Calculations on a surface Hf atom (bonded to 6 O, and to N of the adsorbate; 1.8 Å below the adsorbate-free surface's top heavy atom) beside intact adsorbed BuNH2 on hydroxylated monoclinic HfO2(-111), with 2.3 terminal OH and 2.3 bridging OH per nm² (coverage 0.76 per nm²) with HSE06 ΔSCF on r2SCAN+rVV10 geometries (remark: its lab check passed, but had no case like this; its calibration, in a metal, may not carry over; less sure for a transition metal in a compound) yield a core-level Hf 4f7/2 binding energy (from the vacuum level of the adsorbate-free surface, calibrated to one measured line) of 21.39 eV.